Computed values

Q: What does PBEsol give for Li₄BaSb₂ (R-3m) (on the lattice of Li4BaAs2) (remark: doubtful: the gap is so narrow that the bands may be crossed or inverted)?
A: The theoretical band gap is 0.09 eV.

Q: What does r2SCAN+D3(BJ) give for In₂Al₃P₄Sb (R3m)?
A: The mean atomic volume is 23.9 A^3/atom.